Computed values

[r2SCAN+rVV10] HCl-modified hydroxylated α-quartz SiO2(0001), starting from 9.7 geminal silanols per nm² and adsorbing 4.2 HCl per nm², cell area 1.44 nm²: number of broken back bonds in the cell = 0.0